{"formula": "unfunctionalized (0001) face of hexagonal La2O3", "case": "Cl atom (bonded to 3 La of the surface) of reacted SiCl4 (split into Cl3Si (on La and O) and Cl (on La)), at a coverage of 0.83/nm²", "xc": "r²SCAN ΔSCF on r²SCAN+rVV10 geometries", "remark": "its lab check passed, but had no case like this; other products may be lower; a little less sure, as it converged slowly", "binding energy Eb of the chlorine 2p3/2 level with respect to the vacuum level of the surface without adsorbates (calibrated to one measured line) [eV]": 202.31}
{"formula": "bare cubic TaN(100), distorted", "case": "Cl atom (bonded to Si) of intact adsorbed Si2Cl6, coverage 0.65 per nm²", "xc": "r²SCAN ΔSCF on r²SCAN+rVV10 geometries", "remark": "its lab check passed, but had no case like this; the thin slab distorts; the surface is metastable, as it has a lower form; partly dissociated, with a bond stretched by over 18%; the slab is probably too thin, so it may be 0.4 eV off; a charge-transfer final state, so the main line may lie higher", "binding energy of the Cl 2p3/2 photoemission line (zero at the Fermi level, calibrated using one measured line) [eV]": 199.84}
{"formula": "Si(100)-(2×1) with two H atoms per dimer, one at each end", "case": "Cl atom (bonded to Si of the surface) of adsorbed atomic Cl, at a coverage of 0.85/nm²", "xc": "PBEsol ΔSCF on r²SCAN+rVV10 geometries", "remark": "its lab check passed, but had no case like this; a bond of the surface opens", "binding energy Eb of the chlorine 2p3/2 level with respect to the vacuum level of the surface without adsorbates (calibrated to one measured line) [eV]": 203.92}
{"formula": "bare TiN(100)", "case": "Cl atom (bonded to Ti of the surface; one of 2 alike) of intact adsorbed SOCl2, coverage 0.86 per nm²", "xc": "PBEsol ΔSCF on r²SCAN+rVV10 geometries", "remark": "its lab check passed, but had no case like this; partly dissociated, with a bond stretched by over 18%; at best metastable, as a reacted form is lower", "binding energy of the Cl 2p3/2 photoemission line (zero at the Fermi level, calibrated using one measured line) [eV]": 198.28}
{"formula": "bare Ir(111)", "case": "Cl atom (bonded to W) of intact adsorbed WOCl4, coverage 0.98 per nm²", "xc": "r²SCAN ΔSCF on r²SCAN+rVV10 geometries", "remark": "its lab check passed, but had no case like this; partly dissociated, with a bond stretched by over 18%; at best metastable, as a reacted form is lower; a charge-transfer final state, so the main line may lie higher", "binding energy of the Cl 2p3/2 photoemission line (zero at the Fermi level, calibrated using one measured line) [eV]": 198.02}
{"formula": "HfO2(-111) (monoclinic, clean surface)", "case": "Cl atom (in Cl3Ge; bonded to Ge, and to Hf of the surface; one of 2 alike) of reacted GeCl4 (split into Cl3Ge (on Hf and O) and Cl (on Hf)), at a coverage of 0.76/nm²", "xc": "PBEsol ΔSCF on r²SCAN+rVV10 geometries", "remark": "its lab check passed, but had no case like this; other products may be lower", "binding energy Eb of the chlorine 2p3/2 level with respect to the vacuum level of the surface without adsorbates (calibrated to one measured line) [eV]": 205.52}
{"formula": "clean (111) facet of bixbyite-structured In2O3", "case": "Cl atom (in Cl3Si; bonded to Si; Cl-Si 2.10 Å) of reacted SiCl4 (split into Cl3Si (on O) and Cl (on In)), at a coverage of 0.56/nm²", "xc": "PBEsol ΔSCF on r²SCAN+rVV10 geometries", "remark": "its lab check passed, but had no case like this; other products may be lower", "binding energy Eb of the chlorine 2p3/2 level with respect to the vacuum level of the surface without adsorbates (calibrated to one measured line) [eV]": 205.70}
{"formula": "bare monoclinic ZrO2(-111)", "case": "Cl atom (bonded to Si, and to Zr of the surface; Cl-Si 2.20 Å, Cl-surface Zr 2.71 Å) of intact adsorbed SiHCl3, coverage 0.75 per nm²", "xc": "r²SCAN ΔSCF on r²SCAN+rVV10 geometries", "remark": "its lab check passed, but had no case like this; at best metastable, as a reacted form is lower", "binding energy Eb of the chlorine 2p3/2 level with respect to the vacuum level of the surface without adsorbates (calibrated to one measured line) [eV]": 204.51}
{"formula": "bare β-Ga2O3 (010) surface", "case": "Cl atom (in Cl4Si2; bonded to Si; one of 4 alike) of reacted Si2Cl6 (split into Cl4Si2 (on O) and 2 × Cl (on Ga)), at a coverage of 0.73/nm²", "xc": "HSE06 ΔSCF on r²SCAN+rVV10 geometries", "remark": "its lab check passed, but had no case like this; the surface is metastable, as it has a lower form; other products may be lower", "binding energy Eb of the chlorine 2p3/2 level with respect to the vacuum level of the surface without adsorbates (calibrated to one measured line) [eV]": 204.98}
{"formula": "adsorbate-free CoSi2(111) cut to expose an intact Si-Co-Si sandwich layer", "case": "Cl atom (bonded to W; Cl-W 2.36 Å) of intact adsorbed WCl5, at a coverage of 0.91/nm²", "xc": "PBEsol ΔSCF on r²SCAN+rVV10 geometries", "remark": "its lab check passed, but had no case like this; may be in another magnetic state; at best metastable, as a reacted form is lower; a charge-transfer final state, so the main line may lie higher", "binding energy of the Cl 2p3/2 photoemission line (zero at the Fermi level, calibrated using one measured line) [eV]": 197.44}
{"formula": "amorphous Si3N4 terminated with 4.3 F and 4.3 NH per nm²", "case": "Cl atom (bonded to Al; accepting an H bond from N) of intact adsorbed AlMe2Cl, at a coverage of 0.86/nm²", "xc": "r²SCAN ΔSCF on r²SCAN+rVV10 geometries", "remark": "its lab check passed, but had no case like this; one small patch, and a learned potential made the glass; the surface is metastable, as it has a lower form", "binding energy Eb of the chlorine 2p3/2 level with respect to the vacuum level of the surface without adsorbates (calibrated to one measured line) [eV]": 203.29}
{"formula": "amorphous SiO2 with 4.1 OH per nm²", "case": "Cl atom (in ClSb; bonded to Sb) of the adsorbed product of the step O-H* + O-SbCl2* → (O)2SbCl* + HCl (earlier: SbCl3 binds at O-H and loses Cl as HCl), coverage 0.69 per nm²", "xc": "PBEsol ΔSCF on r²SCAN+rVV10 geometries", "remark": "its lab check passed, but had no case like this; one small patch, and a learned potential made the glass; the surface is metastable, as it has a lower form; the product may have lower forms; less sure, as electrons probably drifted into a level that the hole pulls down", "binding energy Eb of the chlorine 2p3/2 level with respect to the vacuum level of the surface without adsorbates (calibrated to one measured line) [eV]": 204.98}
{"formula": "amorphous Ta2O5 with 4.7 OH groups/nm²", "case": "Cl atom (in Cl3Si; bonded to Si; one of 3 alike) of reacted SiCl4 (split into Cl3Si (on O) and Cl (with no bond to the surface)), at a coverage of 0.79/nm²", "xc": "HSE06 ΔSCF on r²SCAN+rVV10 geometries", "remark": "its lab check passed, but had no case like this; one small patch, and a learned potential made the glass; the surface is metastable, as it has a lower form; other products may be lower", "binding energy Eb of the chlorine 2p3/2 level with respect to the vacuum level of the surface without adsorbates (calibrated to one measured line) [eV]": 204.28}
{"formula": "Mo(110)-(2×1)-O (θ = 1/2, 3-fold hollow sites)", "case": "Cl atom (bonded to Hf, and to Mo of the surface) of intact adsorbed HfCp2Cl2, at a coverage of 0.89/nm²", "xc": "r²SCAN ΔSCF on r²SCAN+rVV10 geometries", "remark": "its lab check passed, but had no case like this", "binding energy of the Cl 2p3/2 photoemission line (zero at the Fermi level, calibrated using one measured line) [eV]": 198.80}
{"formula": "uncovered (111) face of rhodium", "case": "Cl atom (in Cl4W; bonded to W) of the adsorbed product of the step WCl5 → WCl4* + Cl*, at a coverage of 1.01/nm²", "xc": "RPBE ΔSCF on r²SCAN+rVV10 geometries", "remark": "its lab check passed, but had no case like this; the product may have lower forms", "binding energy of the Cl 2p3/2 photoemission line (zero at the Fermi level, calibrated using one measured line) [eV]": 198.28}